| Formula | Space group | Case | Method | Remark | Result |
|---|---|---|---|---|---|
| h-BN | P63/mmc | B on N's site next to Be on B's site, at the measured lattice, charge 0, spin 1/2, about Cs symmetry, nucleus: N with 3 B at 1.44 to 1.45 Å, 3.33 Å from the atom with the most spin, mean of 2 alike | r2SCAN on HSE06 geometries | in a test radical the isotropic part was over 25% off the all-electron value | ¹⁴N isotropic hyperfine coupling constant 2.93 MHz; ¹⁴N anisotropic hyperfine constant b (A∥ = a + 2b) 0.90 MHz |
| aluminum nitride AlN | - | Hf(Al)–Mg(Al) center, charge +1, spin 1/2, about Cs symmetry, nucleus: N with 3 Al at 1.91 Å and 1 Mg at 2.18 Å, with the most spin | PBEsol on HSE06 geometries | - | ¹⁴N isotropic hyperfine coupling constant 8.85 MHz; ¹⁴N anisotropic hyperfine constant b (A∥ = a + 2b) 18.2 MHz; quadrupolar coupling constant C_Q for nitrogen-14 2.83 MHz; N↑ − N↓ in the atom's Voronoi cell 0.390 electrons |
| wurtzite GaN | P63mc | Cd on Ga's site next to Sc on Ga's site, charge 0, spin 1/2, about Cs symmetry, nucleus: N with 3 Ga at 1.95 Å and 1 Cd at 2.28 Å, with the most spin | r2SCAN on HSE06 geometries | in a test radical the isotropic part was over 25% off the all-electron value | ¹⁴N isotropic hyperfine coupling constant 28.2 MHz; ¹⁴N anisotropic hyperfine constant b (A∥ = a + 2b) 20.4 MHz |
| beta-Si3N4 | P63/m | Si on N's site next to Si on N's site, charge +1, spin 1/2, on the N site with 3 Si at a mean 1.73 Å and the N site with 3 Si at a mean 1.73 Å, about C3 symmetry, nucleus: N with 3 Si at 1.78 Å, 5.29 Å from the atom with the most spin | PBEsol on HSE06 geometries | this charge is never the stable one | ¹⁴N isotropic hyperfine coupling constant 6.40 MHz; ¹⁴N anisotropic hyperfine constant b (A∥ = a + 2b) 3.37 MHz; quadrupolar coupling constant C_Q for nitrogen-14 -1.26 MHz; N↑ − N↓ in the atom's Voronoi cell 0.067 electrons |
| Si2N2O | Cmc21 | N on O's site next to N on O's site, charge -1, spin 1/2, about Cs symmetry, nucleus: N with 3 Si at 1.72 to 1.73 Å, 2.76 Å from the atom with the most spin, mean of 2 alike | HSE06 hybrid DFT | this charge is never the stable one | ¹⁴N isotropic hyperfine coupling constant 1.58 MHz; ¹⁴N anisotropic hyperfine constant b (A∥ = a + 2b) 1.70 MHz; quadrupolar coupling constant C_Q for nitrogen-14 -2.06 MHz; asymmetry parameter of the electric-field-gradient (EFG) tensor 0.08; N↑ − N↓ in the atom's Voronoi cell 0.026 electrons; spin-up minus spin-down s occupation in the atom's PAW sphere 0.001 electrons |